Simulation summary

rVV10 run on hexagonal GeSb4Te7 (P-3m1), -0.8% biaxial strain in the (0001) plane (remark: without LO-TO splitting) finished: ω_max(Γ) = 161 1/cm